Calculated properties

At the r²SCAN level, Pt2IrGe4 (C2/m) shows a ΔH_f of -0.38 eV atom⁻¹.